transition-state theory on ωB97M-V//r²SCAN+rVV10 predicts that the reaction [C2H3O2]* + RuCpEt(CO)2 → [C2H3O2]Ru(C5H5)Et(CO)* + CO (RuCpEt(CO)2 = dicarbonyl(cyclopentadienyl)(ethyl)ruthenium) at a full inhibitor layer of acetic acid (bound by AcOH + NH2* → C2H3O2* + NH3; 4.3 per nm²), less one molecule per cell, on a-Si3N4 slab terminated by NH2 (4.3 nm⁻²) and NH (4.3 nm⁻²) (1.16 nm² surface unit cell, gas-phase pressure of 10 Pa) (remark: not checked against measurements; an unconfirmed saddle; its edge-sharing tetrahedra may be unusually reactive; one patch of a glass that a learned potential made; the slab has a lower form; with estimated vibrations) has a log10(r_net / s⁻¹) per site at 150 °C, competing reactions neglected of -24.7, a log10(r_net / s⁻¹) per site at 250 °C, competing reactions neglected of -20.6 and a log10(r_net / s⁻¹) per site at 350 °C, competing reactions neglected of -17.7.

transition-state theory on rev-vdW-DF2//r²SCAN+rVV10 predicts that the reaction MoO2Cl2 → MoO2Cl2* (in which the surface's O-Si bond parts) at a full inhibitor layer of aniline (bound by aniline → C6H6N* + H*; 1.4 per nm²), less one molecule per cell, on dehydrated amorphous SiO2 with 1.4 free OH groups per nm² and strained, exposed Si atoms (1.45 nm² surface unit cell, gas-phase pressure of 10 Pa) (remark: not checked against measurements; an unconfirmed saddle; one patch of a glass that a learned potential made; the product can fall back, so it assumes a further step that takes 1 s; the slab has a lower form; with estimated vibrations) has a log10(r_net / s⁻¹) per site at 250 °C, competing reactions neglected of 1.8, a log10(r_net / s⁻¹) per site at 400 °C, competing reactions neglected of -1.1 and a log10(r_net / s⁻¹) per site at 550 °C, competing reactions neglected of -3.3.